DFT results

In-Ga-Zn oxide (amorphous, 1:2:1 metal atomic ratio), Zn atom (neighbours O at 1.92, 2.01, 2.05 and 2.14 Å; nearest metal Ga at 2.82 Å; 1.84 Å from the defect) at an O vacancy (charge +1; the missing O was bonded to 1 In and 2 Zn; nearest metals Zn at 1.8 Å, In at 1.8 Å, Zn at 1.9 Å, Ga at 3.5 Å and Ga at 3.7 Å) by HSE06 on r²SCAN geometries (remark: a learned potential made the glass; this form is never the stable one in HSE06) → s-channel spin population in the atom's projector augmented-wave sphere 0.012 electrons, p spin population ρp inside the atom's PAW sphere 0.012 electrons, net spin of d character in the atom's projector augmented-wave sphere 0.009 electrons
a-Ga-Zn-O (cation ratio Ga:Zn = 1:5), H atom (neighbours Zn at 1.72 Å (which has 3 O); nearest O at 2.41 and 2.43 Å) with the most spin in its sphere at an O vacancy holding two H (charge +1; as two H on metals; the missing O was bonded to 2 Ga and 1 Zn; nearest metals Ga at 1.7 Å, Zn at 1.8 Å, Ga at 2.9 Å, Zn at 3.5 Å and Zn at 3.5 Å) by HSE06 on r²SCAN geometries (remark: a learned potential made the glass; this form is never the stable one in HSE06) → s-channel spin population in the atom's projector augmented-wave sphere 0.249 electrons
In-Ga-Zn oxide (amorphous, 1:3:6 metal atomic ratio), O atom (neighbours Ga at 1.89 Å (which has 4 O), Zn at 1.96 Å (4 O), Zn at 2.00 Å (4 O), Zn at 2.14 Å (4 O); 2.67 Å from the defect) at an O vacancy (charge +1; the missing O was bonded to 4 Zn; nearest metals Zn at 1.9 Å, Zn at 2.0 Å, Zn at 2.3 Å, Zn at 2.5 Å and Zn at 2.6 Å) by LAK on r²SCAN geometries (remark: a learned potential made the glass; it may ionize in a larger cell; this form is never the stable one in HSE06) → s-channel spin population in the atom's projector augmented-wave sphere 0.006 electrons, p spin population ρp inside the atom's PAW sphere 0.030 electrons
a-In-Zn-O (cation ratio In:Zn = 1:3), In atom (neighbours O at 2.06, 2.08, 2.10, 2.19 and 2.27 Å; nearest metal Zn at 3.07 Å; 4.53 Å from the defect) at interstitial H (charge 0; as H on metal; nearest metals Zn at 1.7 Å, Zn at 2.1 Å, Zn at 2.8 Å, Zn at 3.0 Å and Zn at 3.1 Å) by LAK on r²SCAN geometries (remark: a learned potential made the glass; the structure isn't a minimum in HSE06; this form is never the stable one in HSE06) → s-channel spin population in the atom's projector augmented-wave sphere -0.001 electrons, p spin population ρp inside the atom's PAW sphere 0.000 electrons, net spin of d character in the atom's projector augmented-wave sphere 0.001 electrons